compound	space group	method	result
KNaBr2	R-3m	r2SCAN+rVV10	hole eff. mass (ab plane) 3.2 m_0; mh* along c 3.1 m_0
V12RhGa3	Pmmm, No. 47	r2SCAN	mean Bader charge on vanadium atoms 0.46 e; mean Bader charge on rhodium atoms -2.00 e; mean Bader charge on gallium atoms -1.16 e
Ti3RhPtIn3	P-6	r2SCAN	minimum titanium–rhodium bond distance d_min 2.65 Å; minimum titanium–platinum bond distance d_min 2.73 Å; minimum rhodium–indium bond distance d_min 2.87 Å
LaY3Sb4	Cmmm, No. 65	r2SCAN+rVV10	reflectivity for light of wavelength 450 nm 38 %; reflectivity for light of wavelength 550 nm 38 %; reflectivity for light of wavelength 633 nm 38 %; reflectivity for light of wavelength 650 nm 38 %
Mg5Pd4Ag	P4/mmm, No. 123	r2SCAN	elastic constant C11 104 GPa; elastic constant C12 93.9 GPa; elastic constant C13 83.7 GPa; elastic constant C33 114 GPa; elastic constant C44 60.7 GPa; elastic constant C66 52.4 GPa
BaPd2GeAs	I4/mmm, No. 139	r2SCAN	400–700 nm absorption cross section per volume of a sphere in water in the small-particle limit 26 μm²/μm³; 700–1350 nm absorption cross section per volume of a sphere in water in the small-particle limit 8.1 μm²/μm³
Cs4AtCl3	Cmmm, No. 65	r2SCAN+rVV10	atomic volume 46.0 A^3/atom
Pt4GaGe	P4/mmm	r2SCAN	minimum platinum–germanium bond distance d_min 2.51 Å; minimum platinum–gallium bond distance d_min 2.52 Å
MgHgZnF6	P-31c, No. 163	r2SCAN with spin–orbit coupling	magnitude of the valence-band spin splitting 0.00 meV; spin-splitting coefficient αVB 0.00 eV Å; spin-orbit-induced spin splitting in the conduction band 0.00 meV; spin-splitting coefficient α for conduction electrons 0.00 eV Å
Cs2Ca3Cl8	C2/m	r2SCAN+rVV10	mh* (∥ b) 3.7 m_0; valence-band hole effective mass at an angle of 6° to c 15 m_0; mh at 6° to the (100) plane normal 38 m_0
FrNiGaF6	Imma, No. 74	r2SCAN+U	total magnetic moment per atom 0.00 μB per atom
La6RuAg2	P2_1/c, No. 14	r2SCAN	number of electrons in occupied 4d states per Ag atom 9.7; occupied Ag 4d band centre relative to EF -5.14 eV